Simulation summary

According to HSE06 hybrid DFT, the (110) Mg5Ga4Al4 surface (I4/m) (7.7 Å film) has a calculated band-gap energy of 0.00 eV. Measurements on CuGaTe2 (I-42d) find a band gap of 1.23 eV (chalcopyrite). At the WC level, chalcopyrite copper gallium telluride shows a calculated band-gap energy of 0.28 eV.